DFT results

## Ba3Sr2Ge3 [Cmcm]
r2SCAN, from the Fermi surface results
mean plasma frequency: 0.69 eV

## GeSc$_4$Sn$_2$ [I$\bar{4}$2d]
r2SCAN, from the Fermi surface results
mean plasma frequency: 0.83 eV